Computed values

Calculations on rhombohedral MgInAlO₄ (No. 160) with SevenNet-l3i5 (machine-learned potential) yield a shear modulus (Hill average) of 61.44 GPa, a Young's modulus (Hill average) of 162.3 GPa, an elastic constant C11 of 228.9 GPa, an elastic constant C12 of 116.3 GPa, an elastic constant C13 of 105.0 GPa and an elastic constant C33 of 248.2 GPa.

With PET-OMat-S (machine-learned potential), we obtain for zinc-blende SnGe a shear modulus (Hill average) of 27.20 GPa, a Young's modulus (Hill average) of 67.51 GPa, an elastic constant C11 of 67.76 GPa, an elastic constant C12 of 31.29 GPa and an elastic constant C44 of 35.56 GPa.

With SevenNet-0 (machine-learned potential), we obtain for rhombohedral CuGaSn₂O₆ (No. 146) a shear modulus (Hill average) of 48.85 GPa, a Young's modulus (Hill average) of 131.6 GPa, an elastic constant C11 of 262.5 GPa, an elastic constant C12 of 141.2 GPa, an elastic constant C13 of 89.31 GPa and an elastic constant C33 of 173.3 GPa.

With MACE-MPA-0 (machine-learned potential), we obtain for monoclinic Ta₄VCr₂N₇ (No. 12) a shear modulus (Hill average) of 60.38 GPa, a Young's modulus (Hill average) of 166.6 GPa, a Poisson's ratio (Hill average) of 0.379, a longitudinal speed of sound in a polycrystal of 5.151 km/s, a transverse speed of sound in a polycrystal of 2.272 km/s and an elastic Debye temperature of 355.5 K.